First-principles data

We ran r2SCAN on Y31WAg32 [Im-3m] (remark: the magnetic order is undecided) and found that its largest atomic moment is 2.03 μB, its magnetisation is 0.02 T, its size of the spin polarisation at Fermi level is 1 % and its lead of parallel spins over the best other order is 2 meV per magnetic atom.
We ran r2SCAN on In3 Ti5 [P4/mmm] (remark: the magnetic order is undecided) and found that its largest atomic moment is 1.10 μB, its magnetisation is 0.00 T and its size of the spin polarisation at Fermi level is 0.00 %.
When Ta3O8 [Pmc21] is calculated with HSE06 (remark: the magnetic order is undecided), the largest atomic moment is 0.79 μB, the magnetisation is 0.00 T and the lead of parallel spins over the best other order is -37 meV per magnetic atom.
When Mn1 O6 Te1 Y1 [C2/c] is calculated with r2SCAN+U, the largest atomic moment is 3.36 μB, the magnetisation is 0.00 T and the lead of parallel spins over the best other order is -1 meV per magnetic atom.
We ran r2SCAN on PbAu3O6 [C2/m] (remark: the magnetic order is undecided) and found that its largest atomic moment is 0.10 μB, its magnetisation is 0.06 T and its lead of parallel spins over the best other order is 2 meV per magnetic atom.
When FeVTe2 [P21/c] is calculated with r2SCAN+rVV10 (remark: the magnetic order is undecided), the largest atomic moment is 2.90 μB and the magnetisation is 0.00 T.
We ran r2SCAN on Co1 Fe1 Mn1 Ni1 [F4̄3m] and found that its largest atomic moment is 3.61 μB, its magnetisation is 2.35 T, its size of the spin polarisation at Fermi level is 48 % and its lead of parallel spins over the best other order is 196 meV per magnetic atom. When Co1 Fe1 Mn1 Ni1 (fcc, Fm-3m) is measured, the saturation moment per atom is 0.19 μB (as-cast, not at 0 K).
When Mg8 O16 V5 [C2/m] is calculated with r2SCAN+U (remark: the magnetic order is undecided), the largest atomic moment is 1.50 μB, the magnetisation is 0.00 T and the lead of parallel spins over the best other order is -37 meV per magnetic atom.